Computed values

Q: What does rev-vdW-DF2//r2SCAN+rVV10 give for the reaction C4H9S* → C4H8 + S* + H* at a full inhibitor layer of butanethiol (bound by BuSH + F* → C4H9S* + HF; 4.2 per nm²) on F-terminated amorphous HfO2 (6.7 F nm⁻²) (supercell area of 1.19 nm²) (remark: r2SCAN+rVV10 missed its lab check on layers' densities and losses; one patch of a glass that a learned potential made; the slab has a lower form)?
A: The activation energy barrier is 2.18 eV, the energy of reaction to the adsorbed products is 1.19 eV, the reaction energy with products at infinite separation is 1.67 eV and the desorption energy E_des of the gas-phase product is 0.48 eV.

Task: estimate the rev-vdW-DF2//r2SCAN+rVV10 result for the reaction [C4H10N]* + Mo(CO)6 → [C4H10N]Mo(CO)5* + CO at a full inhibitor layer of butylamine (bound by BuNH2 → C4H10N* + ½ H2; 5.6 per nm²) on bare TiN(100) (1.78 nm² cell) (remark: not checked against measurements; from a constrained structure, not a true saddle; its electronic state is in doubt).
Answer: surface reaction barrier starting from the adsorbed state 4.13 eV

Q: What does rev-vdW-DF2//r2SCAN+rVV10 give for the reaction Ru(EtCp)* + H2 → RuH(EtCp)* + H* (with that H on an atom that held the fragment) on amorphous Si3N4 with 4.3 NH2 and 4.3 NH per nm², carrying the product of N-H* + Ru(EtCp)(NC4H4) → N-Ru(EtCp)* + pyrrole (supercell area of 1.16 nm²) (remark: not checked against measurements; a higher saddle may lie on the way; a lower path may exist; its edge-sharing tetrahedra may be unusually reactive; one patch of a glass that a learned potential made; the precursor's own reaction is doubtful; the slab has a lower form)?
A: The surface reaction barrier starting from the adsorbed state is 1.01 eV and the apparent activation energy relative to the separated reactants is 0.90 eV.